| crystal | space group | system | observed | theory | ΔEf [eV/atom] |
|---|---|---|---|---|---|
| rhombohedral BiSi2O4 | R32 | - | - | r2SCAN+rVV10 | -2.54 |
| orthorhombic Ta2MoN | Pmma | - | - | r²SCAN | -0.69 |
| triclinic HgWI6 | P-1 | - | - | r2SCAN+rVV10 | -0.14 |
| monoclinic GeS4 | C2/c | spin-restricted | - | r2SCAN+rVV10 | -0.20 |
| Mo12Fe12C5 | F-43m | - | - | PBEsol | -0.06 |
| In5BiSe | P6/mmm | - | - | r2SCAN+rVV10 | 0.02 |
| tetragonal Y3Fe4Rh2Ge2Si4 | I4/mmm | - | - | r²SCAN | -0.74 |
| monoclinic Rb2Ni2O5 | C2 | - | - | r2SCAN+U | -0.88 |
| rhombohedral CaNdNi6 | R3m | - | - | r²SCAN | -0.19 |
| monoclinic strontium mononitride | C2/m | - | - | r²SCAN | -0.68 |
| monoclinic WNi3Cu2 | P2_1/m | - | - | r²SCAN | -0.03 |
| hexagonal MgMn2C | P6_3/mmc | - | - | r²SCAN | 0.00 |
| monoclinic Na4Cu2NiF10 | P2_1 | - | - | r²SCAN | -2.47 |
| rhombohedral V6SiN7 | R-3m | - | - | r²SCAN | -1.18 |
| Ta6Ni7Sn7 | R3 | - | - | r²SCAN | -0.21 |
| hexagonal CuFeIn2O5 | P-6m2 | - | - | r2SCAN+U+rVV10 | -1.63 |
| triclinic BaNi2TiO6 | P1 | - | - | r2SCAN+U | -2.15 |
| rhombohedral Cu2FeSc3O7 | R3m | - | - | r2SCAN+U | -2.72 |
| tetragonal BaTi5Al3 | P4/nmm | - | - | r²SCAN | -0.18 |
| monoclinic Al3O4 | C2/m | - | - | r²SCAN | -3.07 |
| tetragonal B2O2S | I4_1 | - | - | r²SCAN | -1.78 |
| alpha-V2O5 | Pmmn | - | formation enthalpy = -370.6 kcal/mol (298.15 K) | r2SCAN+U+rVV10 | -2.26 |
| trigonal Mg2SnPBr3 | P-3m1 | - | - | r2SCAN+rVV10 | -1.17 |
| triclinic LaSi3As5 | P-1 | - | - | r2SCAN+rVV10 | -0.41 |